compound & space group & theory & bulk elastic modulus [GPa] & observed \\
\hline
Y3C4 & P4/mnc & DFT (r2SCAN) & 120 & - \\
Na6PbI8 & Fm-3m & r2SCAN+rVV10 & 16 & - \\
orthorhombic gadolinium orthoaluminate & - & DFT (r2SCAN) & 203 & bulk modulus 203 GPa (perovskite, adiabatic aggregate value) \\
orthorhombic Ga4 La1 Sr2 & Immm & DFT (r2SCAN) & 42 & - \\
trigonal Ag1 Sc3 Zn8 & P3m1 & DFT (r2SCAN) & 94 & - \\
hexagonal Ir1 Sb1 Y1 & P-62m & DFT (r2SCAN) & 131 & - \\
rhombohedral Mg3 Pd3 Sc1 & R3m & DFT (r2SCAN) & 85 & - \\
monoclinic Hf1 Te4 V1 & P2/m & r2SCAN+rVV10 & 33 & - \\